Simulation summary

| crystal | space group | functional | remark | net magnetic moment μ [μ_B/atom] | experiment |
|---|---|---|---|---|---|
| Sc₄B | P-6m2 | r²SCAN | the magnetic order is undecided | 0.46 | - |
| Mo₅Si₂ | P4₂/mmc | r²SCAN | - | 0.00 | - |
| Ba₃P₂F₄ | P2/c | r²SCAN | - | 0.00 | - |
| AlLiH₄ | P2₁/c | r²SCAN | - | 0.00 | - |
| Mo₂AlFeNa₂O₁₀ | P-6m2 | r2SCAN+U | - | 0.00 | - |
| Mo₂ZrN₄ | Pbcn | r²SCAN | - | 0.00 | - |
| CrBiO₃ | R3c | r²SCAN | - | 0.00 | CrBiO3 (C2/c): saturation moment per atom 0.01 μB (in a saturating field, approximate weak net moment of antiferromagnet, below 120 K) |
| CrAl₃O₆ | R-3 | r2SCAN+U | - | 0.00 | - |
| Al₃Ni₈Ti₅ | Pm-3m | r²SCAN | - | 0.00 | - |
| V₂CN | P6₃/mmc | r²SCAN | - | 0.00 | - |
| Ta5Ge | P21/m | r²SCAN | - | 0.00 | - |
| ScMgSbO₅ | Cmc2₁ | r²SCAN | - | 0.00 | - |
| Ga₂O₃ | Immm | r²SCAN | - | 0.00 | - |
| W₂MnBa₄LiO₁₂ | P3m1 | r2SCAN+U | the magnetic order is undecided | 0.00 | - |
| VCa₂O₄F | P2₁/c | r²SCAN | - | 0.00 | - |
| AuCuFe₂P₂ | P4mm | r2SCAN+rVV10 | - | 0.00 | - |
| NaAlH4 | I41/a | r²SCAN | - | 0.00 | - |
| SrS3O9 | C2 | HSE | - | 0.00 | - |
| Co₂MnAs | I-4 | r²SCAN | - | 1.57 | - |
| PtBaS₃ | Pnma | r²SCAN | - | 0.00 | - |
| Zn3In2N4 | I4/mmm | r²SCAN | - | 0.00 | - |
| VSn₂O₅ | P-1 | r2SCAN+U+rVV10 | - | 0.00 | - |
| willemite-II Si₃N₄ | I-43d | r²SCAN | - | 0.00 | - |
| Mo₃GaO₆ | P-1 | r²SCAN | - | 0.00 | - |